DFT results

Q: What does r²SCAN+rVV10 give for Fd-3m Bi2Ru2O7(100) on Pa-3 MgTe2(100) (remark: this method failed a lab check: work of separation)?
A: The ideal work of separation (W$_{sep}$) is 0.46 J/m².

Task: estimate the r²SCAN+rVV10 result for tetragonal SrHCl(001) on a sulvanite-type Cu$_{3}$VSe$_{4}$(100) substrate.
Answer: ideal work of separation (W$_{sep}$) 0.32 J/m² and dipole-induced potential shift at the interface -0.71 eV